Task: estimate the HSE result for a neutral Ag vacancy in Pd6Ag2Ge (P-62m) (27-atom cell).
Answer: mean density of states in a window of roughly ±0.4 eV centred on EF 0.314 states/eV per atom